Computed values

SnSi$_{2}$C$_{3}$ (P6$_{3}$mc) by PET-OMat-S (machine-learned potential) -> G$_{H}$ 126.4 GPa, VRH-averaged elastic modulus E 303.5 GPa, single-crystal elastic constant C11 340.1 GPa, single-crystal elastic constant C12 83.64 GPa, single-crystal elastic constant C13 64.65 GPa, single-crystal elastic constant C33 417.4 GPa